Computed values

At the r2SCAN level, CaLaRhNi in Amm2 (remark: without LO-TO splitting) shows a highest-frequency Γ mode without LO–TO splitting of 199 cm⁻¹.
According to LAK, Mg6S5Se in C2/m (remark: doubtful) has an effective mass of electrons of 0.35 m_0.
According to r2SCAN, BaSrCrTaO6 in F-43m (at 2 GPa) (remark: not the ground state; without LO-TO splitting) has a highest-frequency Γ mode without LO–TO splitting of 839 cm⁻¹.
According to PBEsol, chalcopyrite zinc silicon nitride ((001) biaxial strain, ε = +1.2%) (remark: without LO-TO splitting) has a highest-frequency Γ mode without LO–TO splitting of 872 cm⁻¹.
At the PBEsol level, RbLi₂Sb in R3m shows an average volume per atom of 32 Å3/atom.
At the r2SCAN level, AgPbIrH₆ in P3m1 shows a mass per unit volume of 8.336 g/cm^3, an average nearest-neighbor distance ⟨d_NN⟩ of 1.809 angstrom, a unit-cell parameter a of 4.999 angstrom, a lattice parameter c of 4.725 angstrom and an average distance from the Ag site to its 9 nearest neighbors of 2.433 angstrom.
At the HSE06 level, BaTe (barium monotelluride) in P6₃/mmc (P = 1.5 GPa) shows a calculated lowest direct bandgap of 2.502 eV.
According to HSE06, Ca₂PdSn in P4/mmm (remark: doubtful: it includes the strain energy of another functional's geometry) has an enthalpy of formation of -0.7 eV atom⁻¹.
At the r2SCAN level, Hf₃MoZr₂C₂N₄ in Amm2 shows a density of electronic states g(E) within roughly 0.4 eV on either side of the Fermi level of 0.273 states/eV per atom, a highest Gamma-point phonon wavenumber of the calculated cell of 619.7 cm⁻¹ and a maximum local spin moment of 0.977 Bohr magnetons.
According to HSE06, Ga₃Al₂P₂Sb₃ in R3m has a mass per unit volume of 4.524 g/cm^3, an average nearest-neighbor distance ⟨d_NN⟩ of 2.494 angstrom, a unit-cell parameter a of 4.151 angstrom, a lattice parameter c of 50.95 angstrom and an average distance from the P site to its 4 nearest neighbors of 2.462 angstrom.
At the r2SCAN level, SrCu₂GaSn in Imm2 shows an average volume per atom of 20 Å3/atom.
According to HSE06, WRuN2 in P3m1 (remark: doubtful: it relaxed to a cell whose proportions differ from the given one's by over 8%; without LO-TO splitting) has a highest-frequency Γ mode without LO–TO splitting of 777 cm⁻¹.